First-principles data

r2SCAN gives Fe9Ti2Sc (R-3m) a magnetisation of 1.26 T and a spin polarisation at Fermi level of -29 %.
r²SCAN+rVV10 gives SnEuI4 (P2/m) a magnetisation of 0.32 T.
r2SCAN gives FeCo6 (I4/mmm) a magnetisation of 2.15 T and a spin polarisation at Fermi level of -68 %.
r2SCAN gives Rh3Mn2Sb (P-3m1) a magnetisation of 1.30 T and a spin polarisation at Fermi level of 95 %.